First-principles data

A Ga atom (bonded to 3 N at 1.94 to 1.97 Å and 1 S at 2.27 Å; bonded to the added S; 1.5 Å into the Al0.25Ga0.75N from the interface at the N face (000-1) of Al0.25Ga0.75N) at an N dangling bond (backed by three Ga) with S in place of the N (charge 0; 0.5 Å into the Al0.25Ga0.75N from the interface at the N face (000-1) of Al0.25Ga0.75N) in a stack of Al2O3 on (0001) Al0.25Ga0.75N was studied in HSE06 ΔSCF (remark: atoms' shifts narrowly missed their lab check; one small model of the interface; the glass has partly ordered), where its Ga 2p binding energy minus its average over interior sites of the Al0.25Ga0.75N without the defect equals 0.32 eV.